| Compound | Case | Method | Remark | Result |
|---|---|---|---|---|
| conversion of adsorbed CH2CO and adsorbed oxygen into adsorbed CHCO and adsorbed OH on Ir(111) | - | harmonic transition-state theory on optB88-vdW//rev-vdW-DF2 | the same calculation in rev-vdW-DF2 missed its lab check on barriers | log10 of the forward rate constant in s⁻¹ at 200 °C, per site at unit coverages 2.3; log10 of the forward rate constant in s⁻¹ at 300 °C, per site at unit coverages 4.3; log10 of the forward rate constant in s⁻¹ at 400 °C, per site at unit coverages 5.8; log10 of the site-normalized backward rate constant in s⁻¹ at unit coverages, 300 °C 3.6 |
| the reaction cyclo[CCCH(O)CHCHCH]* → CHCHCHCCCHO* on Rh(211) | - | harmonic transition-state theory on rev-vdW-DF2 | this method missed its lab check on barriers | lg(k_fwd/s⁻¹) at 200 °C 4.8; lg(k_fwd/s⁻¹) at 300 °C 6.4; lg(k_fwd/s⁻¹) at 400 °C 7.5; log10 of the reverse rate constant in s⁻¹ at 300 °C 3.3 |
| cyclo[C(CHCH)CHCHCHCHCH]* + O* → cyclo[C(CHCH)CCHCHCHCH]* + OH* on Ru(10-15) | - | harmonic transition-state theory on r2SCAN+rVV10//rev-vdW-DF2 | the same calculation in rev-vdW-DF2 missed its lab check on barriers | log10 of the forward rate constant in s⁻¹ at 200 °C, per site at unit coverages -3.0; log10 of the forward rate constant in s⁻¹ at 300 °C, per site at unit coverages -0.1; log10 of the forward rate constant in s⁻¹ at 400 °C, per site at unit coverages 1.9; log10 of the site-normalized backward rate constant in s⁻¹ at unit coverages, 300 °C 0.8 |
| reaction Ru(dmbd)* → Ru(CH3C(CH)C(CH2)CH3)* + H* on Ru/Si-terminated CsCl-type RuSi(110) | dmbd: 2,3-dimethylbutadiene | harmonic transition-state theory on r2SCAN+rVV10//rev-vdW-DF2 | the same calculation in rev-vdW-DF2 missed its lab check on barriers | lg(k_fwd/s⁻¹) at 200 °C 2.7; lg(k_fwd/s⁻¹) at 300 °C 4.5; lg(k_fwd/s⁻¹) at 400 °C 5.8; log10 of the site-normalized backward rate constant in s⁻¹ at unit coverages, 300 °C 8.8 |
| Ta(CH3O)3(NH)* decomposition to Ta(CH3O)3* and NH* over the N-terminated (10-11) facet of epsilon-TaN | - | harmonic transition-state theory on RPBE//rev-vdW-DF2 | the saddle has no imaginary mode on a rigid slab | lg(k_fwd/s⁻¹) at 200 °C 8.9; lg(k_fwd/s⁻¹) at 300 °C 9.7; lg(k_fwd/s⁻¹) at 400 °C 10.3; log10 of the site-normalized backward rate constant in s⁻¹ at unit coverages, 300 °C 6.7 |
| formation of N(CH3)2* and SiI3* from SiI3N(CH3)2* on (021)-oriented C49-TiSi2 with silicon termination (axis convention a < c < b) | - | harmonic transition-state theory on RPBE//rev-vdW-DF2 | only an estimate, as no saddle converged; the reactant is unbound in this method, so this means little | lg(k_fwd/s⁻¹) at 200 °C -1.6; lg(k_fwd/s⁻¹) at 300 °C 1.0; lg(k_fwd/s⁻¹) at 400 °C 2.8 |
| *CH2CH(CH)O → *CH2CH(C)O + *H over Mo(321) | - | harmonic transition-state theory on r2SCAN+rVV10//rev-vdW-DF2 | the same calculation in rev-vdW-DF2 missed its lab check on barriers | lg(k_fwd/s⁻¹) at 200 °C 11.6; lg(k_fwd/s⁻¹) at 300 °C 12.0; lg(k_fwd/s⁻¹) at 400 °C 12.2; log10 of the site-normalized backward rate constant in s⁻¹ at unit coverages, 300 °C 3.6 |
| the reaction MoONCl2* → MoOCl2* + N* on Mo/N-terminated β-Mo2N(001) | - | harmonic transition-state theory on r2SCAN+rVV10//rev-vdW-DF2 | the same calculation in rev-vdW-DF2 missed its lab check on barriers | lg(k_fwd/s⁻¹) at 200 °C -6.0; lg(k_fwd/s⁻¹) at 300 °C -2.6; lg(k_fwd/s⁻¹) at 400 °C -0.2; log10 of the site-normalized backward rate constant in s⁻¹ at unit coverages, 300 °C 0.1 |
| Ir(CH2CHCH)(CO)3* → Ir(CO)3* + CH2CHCH* over the Si-terminated (011) facet of IrSi (b < a < c) | - | harmonic transition-state theory on rev-vdW-DF2 | this method missed its lab check on barriers; a lower path, on which other bonds change too, may exist | lg(k_fwd/s⁻¹) at 200 °C 4.0; lg(k_fwd/s⁻¹) at 300 °C 5.3; lg(k_fwd/s⁻¹) at 400 °C 6.3; log10 of the site-normalized backward rate constant in s⁻¹ at unit coverages, 300 °C -4.6 |
| reaction acac* → CH3C(CH)O* + CH3CO* on Ni/Si-terminated NiSi(111) | acac: acetylacetonate | harmonic transition-state theory on r2SCAN+rVV10//rev-vdW-DF2 | the same calculation in rev-vdW-DF2 missed its lab check on barriers; the barrier may be too low, as DFT didn't follow the whole path | lg(k_fwd/s⁻¹) at 200 °C 5.2; lg(k_fwd/s⁻¹) at 300 °C 6.6; lg(k_fwd/s⁻¹) at 400 °C 7.6; log10 of the site-normalized backward rate constant in s⁻¹ at unit coverages, 300 °C 0.2 |
| Al(CH3)3Cl* fragmentation step giving Al(CH3)2Cl* + CH3* on an Co(0001) slab | - | harmonic transition-state theory on RPBE//rev-vdW-DF2 | a bond is so stretched that an adsorbate may be little more than its pieces; a reactant or product has no intact minimum | lg(k_fwd/s⁻¹) at 200 °C 12.3; lg(k_fwd/s⁻¹) at 300 °C 12.3; lg(k_fwd/s⁻¹) at 400 °C 12.3 |
| CH3Br(a) → CH3(a) + Br(a) on TiN(100)-N/Ti | - | harmonic transition-state theory on RPBE//rev-vdW-DF2 | the reactant is unbound in this method, so this means little | lg(k_fwd/s⁻¹) at 200 °C 10.2; lg(k_fwd/s⁻¹) at 300 °C 10.8; lg(k_fwd/s⁻¹) at 400 °C 11.2 |
| reaction Mo((CH3)3CN)2* → Mo((CH3)3CN)* + (CH3)3CN* on Si-terminated tetragonal MoSi2(112) | - | harmonic transition-state theory on RPBE//rev-vdW-DF2 | the saddle has no imaginary mode on a rigid slab; a much lower path may exist | lg(k_fwd/s⁻¹) at 200 °C -2.4; lg(k_fwd/s⁻¹) at 300 °C 0.2; lg(k_fwd/s⁻¹) at 400 °C 2.0; log10 of the site-normalized backward rate constant in s⁻¹ at unit coverages, 300 °C -3.3 |
| the reaction WOF4* + SiH3* → WOF3* + SiH3F* on W(110) | - | harmonic transition-state theory on optB88-vdW//rev-vdW-DF2 | the same calculation in rev-vdW-DF2 missed its lab check on barriers | log10 of the forward rate constant in s⁻¹ at 200 °C, per site at unit coverages 7.2; log10 of the forward rate constant in s⁻¹ at 300 °C, per site at unit coverages 8.3; log10 of the forward rate constant in s⁻¹ at 400 °C, per site at unit coverages 9.0; log10 of the site-normalized backward rate constant in s⁻¹ at unit coverages, 300 °C -0.7 |
| elementary step Al(C2H5)3F* + * → Al(C2H5)2F* + C2H5* on Al-terminated RuAl(100) | - | harmonic transition-state theory on RPBE//rev-vdW-DF2 | no saddle, as the path falls straight to the products | lg(k_fwd/s⁻¹) at 200 °C 5.6; lg(k_fwd/s⁻¹) at 300 °C 6.3; lg(k_fwd/s⁻¹) at 400 °C 6.9; log10 of the site-normalized backward rate constant in s⁻¹ at unit coverages, 300 °C 4.7 |
| BO* + * → B* + O* on Al-terminated Al3Ta(110), with * a surface site | - | harmonic transition-state theory on rev-vdW-DF2 | this method missed its lab check on barriers | lg(k_fwd/s⁻¹) at 200 °C -2.8; lg(k_fwd/s⁻¹) at 300 °C -0.1; lg(k_fwd/s⁻¹) at 400 °C 1.7; log10 of the site-normalized backward rate constant in s⁻¹ at unit coverages, 300 °C 6.8 |